DFT results

Compound; System; Method; Remark; Loss of lattice thermal conductivity (LTC) at 300 K [%]; Excess thermal resistivity at 300 K [m K/kW]
3C-CSi; Co atom occupying a C lattice site (Co_C), charge state +1, off-site Co (interstitial–vacancy-like), free-carrier scattering neglected, defect concentration 1×10²⁰ cm⁻³; r²SCAN + T-matrix and Boltzmann transport; "this method missed its lab check on dopants that give free carriers; the defect's scattering is probably a little low; may not be converged in the phonon mesh"; 67; 4.0